Computed values

PET-OMat-S (machine-learned potential) gives Fe5SbAs3 (Imm2) ([001], [100] shear strain component = +6.75%) a strain energy per atom of 13.73 meV per atom and a τ_shear of 4.505 GPa. PET-OMAD-S+D3(BJ) (machine-learned potential) gives wurtz-stannite GaCd2AgS4 (-3.6% uniaxial deformation along [001]) a strain energy per atom of 6.686 meV per atom and a uniaxial normal stress (compression negative) of -2.583 GPa. DFT (PBEsol) gives ordered In0.375Ga0.625Sb0.625As0.375 (Pmm2) (+1.5% (100) biaxial strain) a strain energy per atom of 3.902 meV per atom and an average of the two in-plane principal stresses (tension taken as positive) of 1.437 GPa. MACE-MPA-0 (machine-learned potential) gives ZnCu2Si2 (C2/m) (+2% equibiaxial strain in (001), other strain components zero) a strain energy per atom of 7.668 meV per atom and an average of the two in-plane principal stresses (tension taken as positive) of 3.876 GPa.